{"formula": "HCHO* → CH₂* + O* on Ru(0001) with 1.9 chd per nm²", "case": "1.59 nm² cell, chd: 1,3-cyclohexadiene", "xc": "RPBE//rev-vdW-DF2", "remark": "the clean surface's cell may differ in width", "coverage-induced shift of the transition-state energy from its clean-surface value, both relative to the gas phase [eV]": 0.18}
{"formula": "reaction AlCl3* → AlCl2* + Cl* on Al-terminated RuAl(100) precovered with 1.9 dmbd per nm²", "case": "1.61 nm² cell, dmbd: 2,3-dimethylbutadiene", "xc": "optB88-vdW//rev-vdW-DF2", "remark": "the same calculation in rev-vdW-DF2 missed its lab check on clean surfaces' barriers; the saddle has no imaginary mode on a rigid slab; the layer rearranges into a higher form than its reference, and a lower one may exist; the clean surface's cell may differ in width; the clean surface's value is doubtful", "coverage-induced shift of the transition-state energy from its clean-surface value, both relative to the gas phase [eV]": 0.50}